Simulation summary

| Formula | Symmetry | Functional | Remark | Formation energy per atom [eV atom⁻¹] |
|---|---|---|---|---|
| MnFeCoPt | #119 | DFT (PBEsol) | not the ground state | 0.0 |